Calculated properties

r2SCAN+rVV10 gives T2-MgAl2C2 an incompressibility of 145 GPa. r2SCAN+rVV10 predicts that the (310) K2TeS4 surface (#12) has a specific surface energy of 0.38 J m-2.